First-principles data

Task: estimate the PBEsol result for Ti3Nb3Ir2 in Pmm2.
Answer: lowest optical-branch frequency at the BZ center (negative for an imaginary mode) 118.0 cm^-1, electron-phonon coupling parameter 0.421 and mean free path of electrons at 300 K 4.174 nm

Task: estimate the HISS result for Co3Si in P63/mmc (uniaxially strained by -2.4% along [0001]).
Answer: lowest optical-branch frequency at the BZ center (negative for an imaginary mode) -72.89 cm^-1

Task: estimate the r2SCAN result for Cu4TiS4 in I-42m.
Answer: lowest optical-branch frequency at the BZ center (negative for an imaginary mode) 79.11 cm^-1, mean κ_lat (T = 300 K) 3.757 W/m-K, phonon thermal conductivity κph in the plane normal to c at 300 K 4.071 W/m-K, c-axis component of the lattice thermal conductivity tensor at 300 K 3.128 W/m-K and mean κ_lat of the monoisotopic crystal at T = 300 K 3.782 W/m-K

Task: estimate the r2SCAN result for Cu4ZrS4 in I-42m.
Answer: lowest optical-branch frequency at the BZ center (negative for an imaginary mode) 59.21 cm^-1, one-third of the trace of the high-frequency dielectric tensor 8.101, static refractive index n(0) averaged over directions 2.846 and double refraction (ne − no) -0.046

Task: estimate the vdW-DF-C09 result for NiSnF6 in R-3 (remark: doubtful: it relaxed to a cell whose proportions differ from the given one's by over 8%).
Answer: lowest optical-branch frequency at the BZ center (negative for an imaginary mode) 138.9 cm^-1

Q: What does r2SCAN give for ZnLaScCd in F-43m?
A: The lowest optical-branch frequency at the BZ center (negative for an imaginary mode) is 85.47 cm^-1.

Task: estimate the PBEsol+D3(BJ) result for calcium thioaluminate in R-3m (+3% shear deformation between [1-100] and [0001]).
Answer: lowest optical-branch frequency at the BZ center (negative for an imaginary mode) 41.82 cm^-1

Task: estimate the PET-OMat-S (machine-learned potential) result for Zr2NbCo2 in Immm.
Answer: lowest optical-branch frequency at the BZ center (negative for an imaginary mode) 98.21 cm^-1

Task: estimate the PBEsol result for HfPdAgSn in F-43m (lattice fixed to that of HfPdAgAl).
Answer: lowest optical-branch frequency at the BZ center (negative for an imaginary mode) 124.0 cm^-1

Q: What does r2SCAN+rVV10 give for HgGeS in P3m1 (+1.2% (0001) biaxial strain)?
A: The lowest optical-branch frequency at the BZ center (negative for an imaginary mode) is 24.06 cm^-1.

Task: estimate the r2SCAN result for TaRu3Ge2 in P4/mmm (uniaxially strained by +1.6% along [001]).
Answer: lowest optical-branch frequency at the BZ center (negative for an imaginary mode) 77.88 cm^-1

Q: What does PBEsol give for Ga4PAs3 in Pmm2?
A: The lowest optical-branch frequency at the BZ center (negative for an imaginary mode) is 71.22 cm^-1, the mean κ_lat (T = 300 K) is 30.85 W/m-K and the mean κ_lat of the monoisotopic crystal at T = 300 K is 31.36 W/m-K.